Simulation summary

compound	theory	remark	upper limit of log10 k∞ (k∞ in s⁻¹) at 200 °C	upper limit of log10 k∞ (k∞ in s⁻¹) at 300 °C	upper limit of log10 k∞ (k∞ in s⁻¹) at 400 °C
gas-phase reaction Al(tBu)3 → Al(tBu)2 + tBu	a collision-limit estimate on ωB97M(2)//PBE0-D3(BJ)	not checked against measurements	-10.1	-4.7	-0.9
the gas-phase reaction AuMe(NMe3) → AuMe + NMe3	a collision-limit estimate on PBE0-D3(BJ)	not checked against measurements	3.5	6.0	7.7
gas-phase reaction AlCl2(NMe2) → AlCl(NMe2) + Cl	a collision-limit estimate on CCSD(T)//PBE0-D3(BJ)	not checked against measurements	-37.0	-27.6	-20.9
gas-phase reaction AgBr → Ag + Br	a collision-limit estimate on ωB97M-V//PBE0-D3(BJ)	not checked against measurements	-16.3	-11.0	-7.2